Computed values

Within r2SCAN, FeCo2AlC [P4/mmm] is found to have a mean atoms-in-molecules (AIM) basin volume for Fe of 12.1 Å3, a mean atoms-in-molecules (AIM) basin volume for Co of 12.2 Å3, a mean atoms-in-molecules (AIM) basin volume for Al of 7.4 Å3 and a mean atoms-in-molecules (AIM) basin volume for C of 7.9 Å3.